| Formula | Space group | Case | Theory | Remark | Result |
|---|---|---|---|---|---|
| Ga₂Al₃O₈ | C2/m, #12 | - | r2SCAN | without LO-TO splitting | highest Γ-point phonon frequency 785 cm-1 |
| Ga7AlAs8 | F-43m | holes | HSE06+SOC | - | Seebeck coefficient S at T = 600 K and doping concentration 1e+18 cm⁻³ 552 uV/K; Seebeck coefficient S at T = 600 K and doping concentration 1e+19 cm⁻³ 356 uV/K; Seebeck coefficient S at T = 600 K and doping concentration 1e+20 cm⁻³ 182 uV/K; Seebeck coefficient S at T = 600 K and doping concentration 1e+21 cm⁻³ 76 uV/K |